DFT results

Task: estimate the harmonic transition-state theory on optB88-vdW//rev-vdW-DF2 result for the reaction Ru(Me-amd)(CO)2* → Ru(CO)2* + Me-amd* on Ru(10-11) (Me-amd: N,N'-dimethylacetamidinate) (remark: the same calculation in rev-vdW-DF2 missed its lab check on barriers).
Answer: 200 °C forward rate constant, log10(k/s⁻¹) 7.2, 300 °C forward rate constant, log10(k/s⁻¹) 8.2, 400 °C forward rate constant, log10(k/s⁻¹) 8.9 and log₁₀(k_−1/s⁻¹), reverse step, per site with θ = 1 for each reacting adsorbate, T = 300 °C 5.3

Task: estimate the harmonic transition-state theory on r2SCAN+rVV10//rev-vdW-DF2 result for the reaction MoBr4* + Zn* → MoBr3* + ZnBr* on Mo(110) precovered with 14.3 Zn per nm² (1.12 nm² cell) (remark: the same calculation in rev-vdW-DF2 missed its lab check on clean surfaces' barriers; the barrier may be too low, as DFT didn't follow the whole path; DFT didn't follow the whole path; may be too fast, as any rise to the separated fragments isn't counted).
Answer: log10(k_f/s⁻¹) at 200 °C, per site at unit coverages 7.7, log10(k_f/s⁻¹) at 300 °C, per site at unit coverages 8.6 and log10(k_f/s⁻¹) at 400 °C, per site at unit coverages 9.3